Simulation summary

crystal & system & theory & remark & result \\
\hline
solid Rh(C13H19)(cod) (C13H19 has SMILES C=C(C)[CH-]C1=CCC2CC1C2(C)C) & molecular crystal, space group P21, 4 formula units per primitive cell, hypothetical packing copied from the Ir analogue & rev-vdW-DF2 & - & calculated density 1.477 g/cm^3; lattice parameter along the unique axis 24.232 Å \\
the gas-phase dissociative electron attachment e⁻ + VOF → VF⁻ + O & - & r2SCAN-D4//ωB97X-D3(BJ) & not checked against measurements & thermochemical threshold E$_{th}$(0 K) 5.77 eV \\
amorphous InGaZnO4 (cooled at 270 K/ps) & O atom (bonded to 1 In, 1 Ga and 2 Zn; 3.92 Å from the defect) at an O vacancy holding one H (charge +1; as H on metal; the missing O was bonded to 2 In, 1 Ga and 1 Zn; nearest metals In at 2.0 Å, Zn at 2.2 Å, In at 2.8 Å, Ga at 3.3 Å and Ga at 3.5 Å) & r²SCAN & such values missed their lab check; a learned potential made the glass; includes a lasting rearrangement of the glass & C_Q(¹⁷O) 3.83 MHz; η$_{Q}$ 0.48 \\
an isolated pair of neutral Ti and Ba atoms & lowest electronic state found, relative to the separate atoms & scalar-relativistic r2SCAN & not checked against measurements; r2SCAN's free Ti atom has a configuration that isn't the lowest in CCSD(T) & interaction potential at an internuclear distance of 1.6 Å 15.09 eV; interaction potential at an internuclear distance of 1.8 Å 6.096 eV; interaction potential at an internuclear distance of 2 Å 2.061 eV; interaction potential at an internuclear distance of 2.2 Å 0.131 eV; interaction potential at an internuclear distance of 2.4 Å -0.692 eV; interaction potential at an internuclear distance of 2.6 Å -1.032 eV \\